Simulation summary

PdCuAl<sub>2</sub> (P-3m1), at the lattice parameters of AuCuAl<sub>2</sub> / DFT-r2SCAN / mean density of states in a window of roughly ±0.2 eV centred on E<sub>F</sub> 0.456 states/eV per atom / avg. Fermi velocity v<sub>F</sub> 8.487 10⁵ m/s
Cu<sub>2</sub>AuAl (F-43m), at the lattice parameters of Cu<sub>2</sub>AuSn / DFT-PBEsol / mean density of states in a window of roughly ±0.2 eV centred on E<sub>F</sub> 0.290 states/eV per atom / avg. Fermi velocity v<sub>F</sub> 11.82 10⁵ m/s
Ta<sub>4</sub>VCN<sub>4</sub> (Cm), +3% [001] uniaxial strain / DFT-r2SCAN / mean density of states in a window of roughly ±0.2 eV centred on E<sub>F</sub> 0.375 states/eV per atom / strain energy 13.74 meV atom⁻¹ / uniaxial stress σ (positive in tension) 13.81 GPa
Ba<sub>2</sub>ZrMoO<sub>6</sub> (Fm-3m) / DFT-r2SCAN / mean density of states in a window of roughly ±0.2 eV centred on E<sub>F</sub> 0.315 states/eV per atom / spin polarization ratio near the Fermi energy 99.93 %
FeCoNi<sub>2</sub>B<sub>2</sub> (Fmm2) / DFT-PBE / mean density of states in a window of roughly ±0.2 eV centred on E<sub>F</sub> 0.866 states/eV per atom / spin polarization ratio near the Fermi energy -38.82 % / maximum local spin moment 2.138 Bohr magnetons
HfZrAs<sub>3</sub>Se (P4mm), +3% biaxial strain parallel to (110), zero out-of-plane strain / DFT (LDA) / mean density of states in a window of roughly ±0.2 eV centred on E<sub>F</sub> 0.199 states/eV per atom / strain energy 30.12 meV atom⁻¹ / mean in-plane stress (negative in compression) 8.026 GPa
ZrTe<sub>2</sub> (P-3m1) / optB88-vdW / mean density of states in a window of roughly ±0.2 eV centred on E<sub>F</sub> 0.290 states/eV per atom / avg. Fermi velocity v<sub>F</sub> 4.166 10⁵ m/s
GaAlNAs (R3m) / DFT-PBEsol / mean density of states in a window of roughly ±0.2 eV centred on E<sub>F</sub> 0.139 states/eV per atom
Si<sub>2</sub>CGe (Pmn2<sub>1</sub>), +1.5% biaxial strain parallel to (001), zero out-of-plane strain / GFN1-xTB (tight binding) / mean density of states in a window of roughly ±0.2 eV centred on E<sub>F</sub> 0.046 states/eV per atom / strain energy 5.864 meV atom⁻¹ / mean in-plane stress (negative in compression) 3.795 GPa
ReSSe, 2D sheet / DFT-PBEsol / mean density of states in a window of roughly ±0.2 eV centred on E<sub>F</sub> 0.713 states/eV per atom
WNbC<sub>2</sub> (R-3m) / DFT-r2SCAN / mean density of states in a window of roughly ±0.2 eV centred on E<sub>F</sub> 0.405 states/eV per atom / avg. Fermi velocity v<sub>F</sub> 7.206 10⁵ m/s
AgSbSSe (R3m), at the lattice parameters of AgAuSSe / DFT-PBE / mean density of states in a window of roughly ±0.2 eV centred on E<sub>F</sub> 0.434 states/eV per atom / avg. Fermi velocity v<sub>F</sub> 3.672 10⁵ m/s